RPBE-D3//r2SCAN+rVV10 gives [AlMe2Cl]2 adsorbed on hydroxylated α-Al2O3(0001), with 15.3 bridging OH per nm² (coverage 0.73 per nm², intact) (remark: not checked against measurements; partly dissociated, with a bond stretched by over 18%) an adsorption energy (negative if bound) of -1.45 eV.

RPBE//r2SCAN+rVV10 predicts that the reaction Zr(hfac)3* + F* + Hhfac(g) → Zr(hfac)4* + HF(g) at the added Zr atom (originally bonded to 6 F) on β-ZrF4(100) with one added ZrF4 unit (1.54 nm² cell) (remark: not checked against measurements; a state may be metastable; crowded by its periodic images) has a reaction energy ΔE for taking up the ligand of 1.89 eV.